Simulation summary

## Hf3S5Te (space group P3m1), +1.2% biaxial strain in the (0001) plane
rev-vdW-DF2 results
N(E) within ~0.2 eV of EF: 0.217 states/eV per atom
energy difference ΔE with respect to the unstrained lattice: 2.821 meV per atom
mean in-plane normal stress in the tension-positive convention: 1.598 GPa